* Au₄In₇Bi (space group P4̄3m), Auᵢ×, 24-atom supercell, elemental reference states: SOGGA formation enthalpy 0.71 eV
* Ag₆ZnGa (space group P4/mmm), Znᵢ×, 32-atom supercell, elemental reference states: DFT-r2SCAN formation enthalpy 1.64 eV
* Ni5GeS2 (space group I4/mmm), neutral Ni-on-Ge antisite, 32-atom cell, from the pure elements: DFT-HSE06 (remark: doubtful: it includes the strain energy of another functional's geometry) formation enthalpy -0.19 eV
* Cd₂HgZn₃S₆ (space group P3m1), Va_Cd× (site 1 of 2), 36-atom supercell, elemental reference states: MACE-MPA-0+D3(BJ) (machine-learned potential) formation enthalpy 3.04 eV
* YNb₃Fe₈ (space group P3m1), Va_Fe× (next to 6 Fe, 3 Nb and 3 Y), 36-atom supercell, elemental reference states: DFT-r2SCAN formation enthalpy 2.03 eV
* TiPt₅P (space group P4/mmm), Tiᵢ×, 28-atom supercell, elemental reference states: DFT-PBEsol formation enthalpy 2.25 eV
* Ba₂ZrTiO₆ (space group Fm3̄m), Tiᵢ×, 40-atom supercell, elemental reference states: DFT-r2SCAN formation enthalpy 4.86 eV
* MnB₂GeO₆ (space group R3̄), Va_Mn×, 40-atom supercell, elemental reference states: DFT (LDA) (remark: doubtful: it includes the strain energy of another functional's geometry) formation enthalpy 3.23 eV
* Ti₂MoRu (space group P4/mmm), Va_Ru×, 32-atom supercell, elemental reference states: r²SCAN+rVV10 formation enthalpy 3.54 eV
* Pb₃CdS₄ (space group Imm2), Va_S× (next to 2 Cd and 3 Pb), 24-atom supercell, elemental reference states: r²SCAN+rVV10 formation enthalpy 2.65 eV
* In₅AlP₅Sb (space group P3m1), P_In× (site 1 of 5), 48-atom supercell, elemental reference states: DFT (LDA) (remark: doubtful: it includes the strain energy of another functional's geometry) formation enthalpy 2.13 eV
* PdAu₂Cu₄Sn₅ (space group P3m1), Pd_Cu× (site 3 of 4), 36-atom supercell, elemental reference states: DFT-HSE06 (remark: doubtful: it includes the strain energy of another functional's geometry) formation enthalpy -0.54 eV
* VSnS4 (space group P2/c), neutral S-on-Sn antisite, 24-atom cell, from the pure elements: rVV10 formation enthalpy 1.68 eV
* YOs₂Si₂ (space group I4/mmm), Os_Si×, 25-atom supercell, elemental reference states: r²SCAN+SOC (remark: doubtful: it includes the strain energy of another functional's geometry) formation enthalpy 2.56 eV
* Ba₅Ga₅Si (space group P6̄m2), Si_Ga× (4-fold site), 33-atom supercell, elemental reference states: r²SCAN+SOC (remark: doubtful: it includes the strain energy of another functional's geometry) formation enthalpy 0.25 eV
* TaIr₅ (space group Cmmm), Va_Ta×, 36-atom supercell, Ta-rich conditions: PET-MAD-S 1.6 (machine-learned potential) formation enthalpy 4.96 eV
* KLaGeSe₄ (space group P2₁), Kᵢ×, 28-atom supercell, elemental reference states: LAK (remark: doubtful: it includes the strain energy of another functional's geometry) formation enthalpy 0.04 eV
* Sc₂Ni₁₂P₇ (space group P6̄), Va_P× (3-fold site), 42-atom supercell, elemental reference states: DFT-HSE06 (remark: doubtful: it includes the strain energy of another functional's geometry) formation enthalpy 1.92 eV
* UNiGa₅ (space group P4/mmm), Ga_Ni×, 28-atom supercell, elemental reference states: DFT-PBEsol (remark: not the ground state) formation enthalpy 1.84 eV
* Ru₃Ir₂Cu₂Al₃ (space group P1̄), Va_Al× (8-fold site), 30-atom supercell, elemental reference states: r²SCAN+D3(BJ) (remark: doubtful: it includes the strain energy of another functional's geometry) formation enthalpy 4.69 eV
* Ba₃ScFe₂O₉ (space group P3̄m1), Sc_Ba× (site 2 of 2), 30-atom supercell, elemental reference states: OFR2 (remark: doubtful: it includes the strain energy of another functional's geometry) formation enthalpy -1.07 eV
* KInO₂ (space group R3̄m), Liᵢ×, 28-atom supercell, elemental reference states: SevenNet-l3i5 (machine-learned potential) formation enthalpy 0.71 eV
* SrRh₄P₃ (space group P4/mmm), Va_Sr×, 32-atom supercell, elemental reference states: PET-OMat-S (machine-learned potential) formation enthalpy 2.66 eV
* NbCo₂Al₃ (space group P4/mmm), Va_Al× (4-fold site), 24-atom supercell, elemental reference states: MACE-MPA-0 (machine-learned potential) formation enthalpy 2.93 eV